DFT results

MgHfRh2 [Fm-3m]; DFT-r2SCAN; C_abs/V of a small sphere in water (400–700 nm) 21 μm²/μm³; C_abs/V of a small sphere in water (700–1350 nm) 4.4 μm²/μm³
LaPd4Ga2 [No. 136]; DFT-r2SCAN; C_abs/V of a small sphere in water (400–700 nm) 16 μm²/μm³; C_abs/V of a small sphere in water (700–1350 nm) 5.4 μm²/μm³
Zr2Ti2GaC3 [P63/mmc]; DFT-r2SCAN; C_abs/V of a small sphere in water (400–700 nm) 15 μm²/μm³; C_abs/V of a small sphere in water (700–1350 nm) 5.4 μm²/μm³
CaY2AlN [No. 123]; DFT-r2SCAN; C_abs/V of a small sphere in water (400–700 nm) 14 μm²/μm³; C_abs/V of a small sphere in water (700–1350 nm) 4.7 μm²/μm³
HoTiSi [P4/nmm]; DFT-r2SCAN; C_abs/V of a small sphere in water (400–700 nm) 14 μm²/μm³; C_abs/V of a small sphere in water (700–1350 nm) 5.6 μm²/μm³
Pd7ZnBi2As2 [No. 12]; DFT-r2SCAN; C_abs/V of a small sphere in water (400–700 nm) 15 μm²/μm³; C_abs/V of a small sphere in water (700–1350 nm) 3.2 μm²/μm³
La2Pt4ZnAs3 [No. 115]; DFT-r2SCAN; C_abs/V of a small sphere in water (400–700 nm) 16 μm²/μm³; C_abs/V of a small sphere in water (700–1350 nm) 8.1 μm²/μm³
LaMgAl [P63/mmc]; DFT-r2SCAN; C_abs/V of a small sphere in water (400–700 nm) 14 μm²/μm³; C_abs/V of a small sphere in water (700–1350 nm) 3.3 μm²/μm³
ZrTaAg [No. 129]; DFT-r2SCAN; C_abs/V of a small sphere in water (400–700 nm) 13 μm²/μm³; C_abs/V of a small sphere in water (700–1350 nm) 5.3 μm²/μm³
UNi2 [No. 194]; DFT-r2SCAN; C_abs/V of a small sphere in water (400–700 nm) 9.4 μm²/μm³; C_abs/V of a small sphere in water (700–1350 nm) 2.9 μm²/μm³
Sr2Au4Ga3Ge [No. 115]; DFT-r2SCAN; C_abs/V of a small sphere in water (400–700 nm) 24 μm²/μm³; C_abs/V of a small sphere in water (700–1350 nm) 3.9 μm²/μm³
Rb4LiCd3F12 [Im-3m]; DFT-r2SCAN; C_abs/V of a small sphere in water (400–700 nm) 2.4 μm²/μm³; C_abs/V of a small sphere in water (700–1350 nm) 6.8 μm²/μm³
BaAg2Ga2 [I4/mmm]; DFT-r2SCAN; C_abs/V of a small sphere in water (400–700 nm) 25 μm²/μm³; C_abs/V of a small sphere in water (700–1350 nm) 4.5 μm²/μm³
Y3MgPd4 [No. 123]; DFT-r2SCAN; C_abs/V of a small sphere in water (400–700 nm) 35 μm²/μm³; C_abs/V of a small sphere in water (700–1350 nm) 4.2 μm²/μm³
MgHf4Ir5 [No. 123]; DFT-r2SCAN; C_abs/V of a small sphere in water (400–700 nm) 17 μm²/μm³; C_abs/V of a small sphere in water (700–1350 nm) 5.3 μm²/μm³
Sc2ZnIn [No. 123]; DFT-r2SCAN; C_abs/V of a small sphere in water (400–700 nm) 15 μm²/μm³; C_abs/V of a small sphere in water (700–1350 nm) 3.7 μm²/μm³